Calculated properties

According to HSE06, Au at the Si position in 4H-SiC (4H polytype, hexagonal (h) Si site, charge -1, 2 unpaired electrons) (remark: its small supercell probably lowers the symmetry; from a small supercell, whose images affect the defect strongly) has a nearest-neighbor Au–C distance of 2.12 Å and a distance from Au to each of its 2nd to 4th closest C neighbours of 2.12 Å.